Calculated properties

Q: What does harmonic transition-state theory on rev-vdW-DF2 give for loss of one F atom from adsorbed SiCl3F to the surface, forming SiCl3* and F*, on Si-terminated Mo5Si3(110) (remark: this method missed its lab check on barriers)?
A: The log₁₀ of the forward rate constant kf (s⁻¹) at 200 °C is 3.2, the log₁₀ of the forward rate constant kf (s⁻¹) at 300 °C is 4.8, the log₁₀ of the forward rate constant kf (s⁻¹) at 400 °C is 5.8, the log10 of the site-normalized backward rate constant in s⁻¹ at unit coverages, 300 °C is -0.9 and the base-10 logarithm of the reactive sticking coefficient at 300 °C is -8.4.

Q: What does r²SCAN+rVV10//rev-vdW-DF2 give for CH adsorbed on Ni(111) (remark: the same calculation in rev-vdW-DF2 missed its lab check)?
A: The formation energy referenced to gas-phase CH4 and H2 is 1.22 eV.

Q: What does PBE0-D3(BJ)/SMD//B3LYP-D4 with 12 explicit outer waters give for the aqueous acid–base equilibrium [SbF2(OH)(H2O)2] ⇌ [SbF2(OH)2]⁻ + H⁺ + H2O (remark: the same calculation in ωB97M-V/SMD missed its lab check; the method's mean absolute error on like measurements is 2.2 log units; a structure keeps a stray imaginary mode)?
A: The acid dissociation exponent at 25 °C is 2.8.

Q: What does DFT (r2SCAN) give for Ca2Pt2Ge (C2/c) (r2SCAN structure, axes b < c < a)?
A: The ⟨vF⟩ is 5.18 ×10⁵ m/s.

Q: What does PBEsol on r²SCAN+rVV10 geometries give for a free-standing (011) slab of polar orthorhombic (Pca21) HfO2 with 8 cation layers (c as polar axis, F⁻ bound to the positive polar surface and F on O sites of the negative one, areal density 1 per 37 Å² each) (remark: not checked against measurements)?
A: The surface energy σ (mean of both faces, relative to the crystal and free HF and H2O at 0 K) is 0.95 J m-2, the energy measured from bulk monoclinic (P21/c) and reservoirs of free HF and H2O at 0 K is 336.3 meV per cation, the ΔE_bulk of the parent phase relative to the m-phase (P21/c) is 60.0 meV per cation and the vacuum level difference between the polar faces (positive minus negative) is 1.93 eV.

Task: estimate the PBEsol ΔSCF on r²SCAN+rVV10 geometries result for a C atom (bonded to 2 H and C, and to Ir of the surface; one of 2 alike) of intact adsorbed C2H4 on bare Ir(111) (coverage 0.98 per nm²).
Answer: BE(C 1s) relative to the Fermi edge with single-line experimental calibration 283.11 eV

Q: What does HSE06 on r²SCAN geometries give for a Zn atom (bonded to 4 O; 3.40 Å from the defect) at an O vacancy (charge +2; the missing O was bonded to 4 In and 1 Zn; nearest metals Zn at 2.2 Å, In at 2.5 Å, In at 2.6 Å, In at 2.7 Å and In at 2.8 Å) in amorphous In-Zn-O with In:Zn = 5:1 (remark: such values missed their lab check; a learned potential made the glass)?
A: The nuclear quadrupole coupling constant C_Q of ⁶⁷Zn is -24.4 MHz.

Q: What does r²SCAN + T-matrix and Boltzmann transport give for a vacancy on the C sublattice of 3C-SiC (F-43m) (N_defect = 1e20 cm^-3, charge state +2, free-carrier scattering omitted) (remark: this method missed its lab check on dopants that give free carriers; the defect's scattering is probably a little low; a lower structure may have been missed; this charge state may not be the stable one)?
A: The ⟨τph-def⁻¹⟩ at 2 THz is 0.33 ns⁻¹, the ⟨τph-def⁻¹⟩ at 3 THz is 2.2 ns⁻¹, the ⟨τph-def⁻¹⟩ at 4 THz is 11 ns⁻¹, the ⟨τph-def⁻¹⟩ at 6 THz is 330 ns⁻¹, the ⟨τph-def⁻¹⟩ at 8 THz is 120 ns⁻¹ and the ⟨τph-def⁻¹⟩ at 12 THz is 95 ns⁻¹.

Task: estimate the binary-encounter-Bethe (BEB) theory on Hartree-Fock orbitals with an ωB97M-V threshold result for gaseous c-Si5H10 (name: cyclopentasilane) (remark: not checked against measurements).
Answer: electron energy at which the ionization cross section peaks 58 eV

Q: What does PBEsol ΔSCF on r²SCAN+rVV10 geometries give for a C atom (in C9H21O3Ti; bonded to H, O and 2 C; one of 3 alike) of the adsorbed product of the step O-H* + Ti(OiPr)4 → O-Ti(OiPr)3* + iPrOH on surface-hydroxylated anatase TiO2(001) (4.7 OH_t/nm²) (adsorbed at an areal density of 0.78/nm²) (remark: its lab check passed, but had no case like this; the real surface's full reconstruction is left out; the product may have lower forms)?
A: The C 1s XPS binding energy referred to the vacuum level of the surface before adsorption and calibrated to a single measured peak is 291.31 eV.

Q: What does ωB97M-V//ωB97X-D3(BJ) give for the gas-phase unimolecular decomposition of the MoCl2I cation to MoClI + Cl⁺ (remark: not checked against measurements)?
A: The ΔE of dissociation at 0 K is 8.02 eV.

Q: What does ωB97M(2)//PBE0-D3(BJ) give for the gas-phase reaction InMe2Cl + NH3 → InMe2(NH2) + HCl (remark: not checked against measurements)?
A: The reaction enthalpy at 298 K is 115.7 kJ mol⁻¹.

Q: What does HSE06-D3(BJ)//r²SCAN+rVV10 give for the etch step (*O)2SiF2 + H2O(g) + H2O(g) → (*O)SiF2(OH) + *OH + H2O(g) (H2O breaking the Si-O back bond, with a second H2O as the proton's relay) on α-quartz SiO2(0001) with a geminal silanol density of 9.7 nm⁻² (supercell cross-section 1.44 nm²)?
A: The lowest unoccupied energy level of the slab relative to vacuum after the reaction step and removal of any gaseous product is -1.65 eV.

Q: What does PBEsol ΔSCF on r²SCAN+rVV10 geometries give for a surface Si atom (bonded to H and 3 Si, and to Ru of the adsorbate; 0.2 Å below the adsorbate-free surface's top heavy atom) beside the adsorbed product of the step Si-H* + Ru(EtCp)(dmpd) → Si-Ru(EtCp)* + Hdmpd (dmpd = 2,4-dimethylpentadienyl) on silicon (100) surface in the 2×1 reconstruction with one hydrogen atom bonded to each dimer atom (adsorbed at an areal density of 0.85/nm²) (remark: its lab check passed, but had no case like this; the product may have lower forms)?
A: The Si 2p3/2 XPS binding energy referred to the vacuum level of the surface before adsorption and calibrated to a single measured peak is 104.06 eV and the Si 2p3/2 chemical shift referenced to the substrate's own Si 2p3/2 line is 0.07 eV.

Q: What does DFT-PBEsol give for diffusion of the interstitial O along the Σ3 (111)[1-10] symmetric tilt grain boundary in CsCl-type RuAl (remark: not checked against measurements)?
A: The segregation energy of the defect from the RuAl lattice interior (negative = trapped at the boundary) is -0.89 eV.

Q: What does ωB97M-V/SMD//B3LYP-D4 give for aqueous Ge-H bond hydrolysis in GeH(GeH3)F-H (a Ge model cluster) (3 additional explicit water molecules, pure water, associative mechanism) (remark: this method missed its lab check; no saddle was found, so a constrained structure stands in for it)?
A: The electronic energy of the first saddle point (Ge–O bond formation) measured from the separated reactants is -17.8 kJ mol⁻¹.

Task: estimate the hybrid DFT (HSE06) result for Mo on Al's site in wurtzite AlN (P63mc).
Answer: d_min(Mo–N), q = +3 1.84 Å, displacement of Mo from the lattice site in charge state +3 0.03 Å, d_min(Mo–N), q = +2 1.88 Å, displacement of Mo from the lattice site in charge state +2 0.09 Å, d_min(Mo–N), q = +1 1.96 Å and displacement of Mo from the lattice site in charge state +1 0.16 Å

Q: What does RPBE on r²SCAN+rVV10 geometries give for one Sr atom on a perfect, vacancy-free 1T-SnS2 ML sheet (freestanding) (remark: the same calculation in r2SCAN+rVV10 missed its lab check)?
A: The maximum binding energy over all sites, relative to the free atom (positive = bound) is 3.51 eV and the transition-state energy for penetration relative to the free atom is -1.46 eV.

Q: What does PBEsol ΔSCF on r²SCAN+rVV10 geometries give for a surface Ti atom (bonded to 5 N, and to 2 N of the adsorbate; 0.2 Å above the adsorbate-free surface's top heavy atom) beside intact adsorbed N2O on clean (100)-oriented TiN surface (adsorbed at an areal density of 0.86/nm²) (remark: its lab check passed, but had no case like this; its calibration, in a metal, may not carry over; at best metastable, as a reacted form is lower)?
A: The BE(Ti 2p3/2) relative to the Fermi edge with single-line experimental calibration is 454.99 eV.

Q: What does LAK on r²SCAN geometries give for an O atom (bonded to 1 In, 1 Ga and 2 Zn; 2.93 Å from the defect) at an O vacancy (charge +2; the missing O was bonded to 2 In and 1 Ga; nearest metals In at 2.3 Å, In at 2.3 Å, Ga at 2.4 Å, Zn at 2.6 Å and Zn at 3.4 Å) in amorphous indium gallium zinc oxide with an atomic ratio of In:Ga:Zn = 4:2:3 (remark: such values missed their lab check; a learned potential made the glass; the sign means little, as η is near 1)?
A: The ¹⁷O NMR quadrupolar coupling parameter C_Q is 3.57 MHz.

Task: estimate the PW6B95-D3(BJ)//ωB97X-D3(BJ) result for the reactant complex of the gas-phase reaction MoO2Br2 + HOSiH2OSiH2OH → MoO2(OSiH2OSiH2OH)Br + HBr (singlet; path: proton relay through the neighboring OH; second reactant: a molecular model of a pair of neighbouring silanols; surface modeled: silica) (remark: not checked against measurements).
Answer: enthalpy change from the free reactants at 298 K -69.7 kJ mol⁻¹

Task: estimate the B3LYP-D4/C-PCM result for the first intermediate species in the splitting of the Ga–As linkage of Ga(OH)2(H2O)–AsH2 (a molecular cluster model of GaAs) by H3PO4 attack in water (3 further explicit waters, etchant at 1 mol/L, a path on which the metal first binds the new group; at this point: with the bond whole and a new group other than water on the metal).
Answer: internuclear distance of the scissile Ga–As bond to the leaving group 2.416 Å

Q: What does hybrid DFT (HSE06) give for wurtzite AlN co-doped with Ca (16.7% of cation sites) and V (8.33% of cation sites) (zero stress, one Al36Ca8V4N48 special quasirandom structure (SQS)) (remark: the same calculation in r2SCAN+rVV10 missed its lab check)?
A: The high-frequency relative permittivity ε∞ perpendicular to c is 4.80 and the ε∞,∥ is 4.92.

Task: estimate the DFT (r2SCAN) result for a Mo-on-Zn substitution (Mo_Zn) in ZnO (defect charge of +4).
Answer: Mo-O bond length (4 nearest O atoms) 1.79 Å

Task: estimate the LAK on r²SCAN geometries result for a Ga atom (neighbours O at 1.84, 1.85, 1.87 and 1.88 Å; nearest metal Ga at 3.07 Å; 3.31 Å from the defect) at an O vacancy (charge +1; the missing O was bonded to 2 In and 1 Ga; nearest metals In at 1.1 Å, In at 2.4 Å, Ga at 2.9 Å, Ga at 3.3 Å and Zn at 3.7 Å) in amorphous InGaZnO4 cooled from the melt at 270 K/ps (remark: not checked against measurements; a learned potential made the glass; the structure isn't a minimum in HSE06; the isotropic part lacks core polarization; this form is never the stable one in HSE06).
Answer: isotropic component of the ⁶⁹Ga hyperfine coupling tensor 38.5 MHz, ⁶⁹Ga hyperfine tensor eigenvalue closest to zero 37.1 MHz, ⁶⁹Ga hyperfine principal value (intermediate in magnitude) 38.1 MHz and ⁶⁹Ga hyperfine principal value (largest in magnitude) 40.3 MHz

Task: estimate the rev-vdW-DF2 result for Rh(111) with adsorbed RhI2 (remark: this method missed its lab check).
Answer: formation energy w.r.t. Rh(s) + HI(g) + H2(g) -3.29 eV

Q: What does DFT (r2SCAN) give for an In atom (bonded to 6 O; 2.96 Å from the defect) at interstitial H (charge -1; as H on metal; nearest metals In at 1.7 Å, Ga at 2.3 Å, In at 3.0 Å, Ga at 3.2 Å and Ga at 3.2 Å) in amorphous In-Ga oxide (In:Ga = 3:1) (remark: such values missed their lab check, which had only other elements; a learned potential made the glass; the structure isn't a minimum in HSE06; usually not the lowest form at this charge; includes a lasting rearrangement of the glass)?
A: The ¹¹⁵In C_Q is 338 MHz and the asymmetry parameter η of the electric field gradient tensor is 0.84.

Task: estimate the PBE0-D3(BJ)//ωB97X-D3(BJ) result for the gas-phase dissociative ionization e⁻ + ZrCpF → ZrCp + F⁺ + 2 e⁻ (remark: not checked against measurements; a ground state's spin is unsure).
Answer: 0 K thermochemical limit for the reaction 24.13 eV

Q: What does rev-vdW-DF2 give for one F adatom on bare c-TaN(100) (distorted) (remark: a soft, vacancy-free slab, unlike the real crystal)?
A: The adatom–Ta bond length (shortest) at the most stable site is 1.93 Å, the zad − z_top(clean) at the lowest-energy site is 1.61 Å, the Bader partial charge at the energetically preferred site is -0.69 e and the adatom spin moment magnitude (Hirshfeld) at the preferred adsorption site is 0.00 μ_B.

Task: estimate the PBEsol on r²SCAN geometries result for the model's 14 Ta atoms bonded to six N and one Ta in the electrode in a stack of monoclinic HfO2(001) film with TaN(001) top and bottom electrodes (remark: atoms' shifts narrowly missed their lab check; one small model of the interface; the stack has a lower, rebuilt form).
Answer: average initial-state Ta 4f core-electron binding energy shift (ΔCEBE) from the mean line in the electrode interior -0.02 eV, minimum initial-state Ta 4f binding energy minus the mean value inside the electrode -0.41 eV and max. initial-state Ta 4f BE shift vs. the mean BE inside the electrode 0.22 eV

Q: What does r²SCAN+rVV10 give for Mo6 cluster on Al(111) (unreacted adsorbed state) (remark: this method missed its lab check; rests on an intact structure that is metastable against reacting with the surface)?
A: The energy of the heaped or upright form less the flat-lying form is -0.39 eV.

Q: What does ωB97M-V//ωB97X-D3(BJ) give for the gas-phase dissociation InMe(OH2)⁺ → InMe + H2O⁺ (remark: not checked against measurements)?
A: The ΔE of dissociation at 0 K is 5.91 eV.